Formula & Space group & Case & Method & Result & observed \\
\hline
α-titanium & - & - & DFT-PBEsol & bulk modulus K 119 GPa & bulk modulus 105.1 GPa (isothermal) \\
InScSiGeO$_{7}$ & P1 & (001) plane strained biaxially by -2.4% & r2SCAN+D3(BJ)-ATM & directionally averaged hole effective mass (harmonic mean) 1.934 m0 & - \\